Simulation summary

Task: estimate the PBEsol result for tetragonal Cu3Nb (P4/nmm, No. 129).
Answer: average volume per atom 13.0 Å³ per atom

Q: What does r2SCAN give for rhombohedral CdK2Rb2P2 (R-3m, No. 166)?
A: The average volume per atom is 38.3 Å³ per atom.